DFT results

1. LaMn$_2$Si$_2$ (I4/mmm, No. 139): r2SCAN, with independent particles film's extinction coefficient k at 365 nm 2.32, film's refractive index n at 365 nm 2.53
2. Pd4Se (P-421c): r2SCAN+rVV10 magnetic moment 0.00 μB per atom
3. BaMg$_5$Al$_2$ (Immm, No. 71), (121) surface plane: DFT-r2SCAN work function 3.56 eV
4. LiDyW$_2$O$_8$ (P2/c, No. 13): DFT-HSE06 volume 12.2 Å³ per atom
5. Mg$_2$CdZnO$_4$ (I$\bar{4}$2m, No. 121): B3LYP, of the electrons alone, at long wavelengths birefringence 0.019, refractive index 1.837
6. Mg$_2$HgF$_6$ (P$\bar{3}$1m, No. 162), (10$\bar{1}$1) surface plane: DFT-r2SCAN ionization energy 8.52 eV
7. Y$_2$Pt (Pnma, No. 62): DFT-r2SCAN magnetic moment 0.00 μB per atom
8. TiNb5C5 (Cm): PBEsol with the coupling to phonons Sommerfeld coefficient γ 10.52 mJ/(mol K²)
9. Mg2CdZnSe4 (I-42m): DFT-r2SCAN lattice thermal conductivity in its best direction at 300 K by the Boltzmann equation in r2SCAN 8.10 W/(m K)
10. wurtzite BeO (P63mc): HSE06, without spin-orbit coupling calculated band gap in the photodiode 9.58 eV
11. Au$_4$Al$_3$ (I4/mmm, No. 139): DFT-r2SCAN formation energy -0.35 eV per atom
12. Nb$_3$Mo$_2$Ru (Cmmm, No. 65): DFT-r2SCAN magnetic moment 0.00 μB per atom
13. Rb$_2$KScF$_6$ (I4/m, No. 87): DFT-r2SCAN magnetic moment 0.00 μB per atom
14. TaMo$_8$ (I4/mmm, No. 139): Ziman's formula (on r2SCAN's electron-phonon coupling, with PBEsol's spin-orbit correction) rise of the phonon-limited resistivity with temperature at 300 K in r2SCAN, with any correction for spin-orbit coupling 0.382 % per K
15. Zn$_3$MnSe$_4$ (P$\bar{4}$3m, No. 215): r2SCAN+rVV10 (remark: without LO-TO splitting) highest zone-center phonon 232 cm⁻¹
16. Mg$_3$Fe$_2$O$_7$ (Cmc2$_1$, No. 36): r2SCAN+U formation energy -2.14 eV per atom
17. Cu3In (P63/mmc): DFT-r2SCAN formation energy -0.01 eV per atom
18. Mg2Si2AsP3 (C2): DFT-r2SCAN volume 21.4 Å³ per atom
19. Ag$_2$CdSiSe$_2$S$_2$ (C2, No. 5), (100) surface plane: DFT-r2SCAN ionization energy 5.16 eV
20. Mg2Hg2OF6 (Fd-3m): DFT-HSE06 highest vibration at Γ, without the longitudinal shift, in HSE06 511 cm⁻¹, scattering efficiency of the strongest Raman line above 50 cm⁻¹ in HSE06 79.0 10⁻⁹ per cm and steradian, scattering efficiency of all the Raman lines above 50 cm⁻¹, longitudinal ones aside, in HSE06 153.8 10⁻⁹ per cm and steradian, share of the strongest Raman line in the spectrum's area, in HSE06 51 %, frequency of the strongest Raman line in HSE06 230 cm⁻¹
21. α-quartz-type GaAsO$_4$ (P3$_1$21, No. 152): r2SCANh electronic permittivity 2.80, lowest optical vibration at Γ 44 cm⁻¹, highest vibration at Γ, with the longitudinal shift 987 cm⁻¹
22. orthorhombic Ca2Si (Pnma), (001) surface: DFT-r2SCAN surface energy 0.74 J/m²
23. NbGeH (P$\bar{6}$m2, No. 187), (11$\bar{2}$2) surface plane: DFT-r2SCAN work function 4.29 eV
24. Sc$_3$SnO (P4/mbm, No. 127): DFT-r2SCAN density 5.07 g/cm³, energy above competing phases 61 meV/atom, cohesive energy 5.27 eV/atom, states at Fermi level 0.60 per eV per atom